DFT results

[rVV10] ordered Zr0.25Ti0.75S1.75Se0.25 [P3m1], fixed ZrSn3S7Se cell: frequency of the lowest Γ-point optical mode (negative values denote imaginary frequencies) = -123.8 cm-1
[SevenNet-l3i5+D3(BJ) (machine-learned potential)] MgCdZnO3 [R3m]: frequency of the lowest Γ-point optical mode (negative values denote imaginary frequencies) = 55.33 cm-1
[r²SCAN] ordered Sn0.75Ge0.25O2 [P-4m2], (110) biaxial strain, ε = -1%: frequency of the lowest Γ-point optical mode (negative values denote imaginary frequencies) = 51.03 cm-1, ε_∞ (isotropic average) = 3.774, directionally averaged long-wavelength refractive index = 1.943
[PET-OMat-S (machine-learned potential)] Ti5MoN6 [P-62m]: frequency of the lowest Γ-point optical mode (negative values denote imaginary frequencies) = 247.9 cm-1
[r²SCAN] ZrNH [F-43m]: frequency of the lowest Γ-point optical mode (negative values denote imaginary frequencies) = 350.4 cm-1
[r²SCAN] Sr4GeS5 [I4]: frequency of the lowest Γ-point optical mode (negative values denote imaginary frequencies) = -48.47 cm-1
[rev-vdW-DF2] 1T-HfS2, (0001) biaxial strain, ε = +1.5%: frequency of the lowest Γ-point optical mode (negative values denote imaginary frequencies) = 149.4 cm-1
[GGA-PBEsol] HfMoZn4 [F-43m]: frequency of the lowest Γ-point optical mode (negative values denote imaginary frequencies) = 97.77 cm-1, electron-phonon coupling constant λ = 0.205, 300 K electron mean free path = 7.224 nm